TaW6Mo [No. 166] (+4.5% shear strain between [0001] and [1-100]) was studied in r2SCAN meta-GGA, where its density of states within about 0.2 eV of the Fermi level equals 0.362 states/eV per atom, its energy relative to the unstrained cell equals 16.27 meV/atom and its shear stress equals 7.027 GPa.

BaLaAl8 [No. 65] was studied in r2SCAN meta-GGA (remark: doubtful), where its density of states within about 0.2 eV of the Fermi level equals 0.337 states/eV per atom.

Ni3Al2 [P4/mmm] (+2.25% biaxial strain in the (001) plane) was studied in DFT (PBEsol), where its density of states within about 0.2 eV of the Fermi level equals 0.724 states/eV per atom, its spin polarisation near the Fermi level equals -7.08 %, its energy relative to the unstrained cell equals 6.920 meV/atom and its mean in-plane stress, positive in tension equals 4.216 GPa.

Within PW91, layered LiNiO2 [R-3m] (+0.75% biaxial strain in the (0001) plane) (remark: doubtful: the average over energy may be far from the value at the Fermi level itself, and can even change the other way) is found to have a density of states within about 0.2 eV of the Fermi level of 0.598 states/eV per atom.